* wurtzite aluminum nitride in P63mc, nitrogen-site germanium (Ge_N), charge 0, spin 1/2, about C1 symmetry, nucleus: Al with 3 N at 1.87 to 1.89 Å and 1 Ge at 2.24 Å, 2.24 Å from the atom with the most spin: PBEsol on HSE06 geometries quadrupole coupling eQVzz/h of ²⁷Al 1.77 MHz, net spin on the atom (in its Voronoi cell) 0.020 electrons
* sapphire (aluminium oxide), vacancy–hydrogen complex (V_Al–H_i), charge -1, spin 1/2, about C1 symmetry, nucleus: Al with 6 O at 1.82 to 1.98 Å, 1.93 Å from the atom with the most spin: PBEsol on HSE06 geometries quadrupole coupling eQVzz/h of ²⁷Al 3.32 MHz, net spin on the atom (in its Voronoi cell) -0.003 electrons